DFT results

We ran PBEsol on the (11-20) face of B2NP [R3m, #160] (4.4 Å film) (remark: doubtful: it includes the strain energy of another functional's geometry) and found that its surface energy per unit area is 1.14 J/m^2.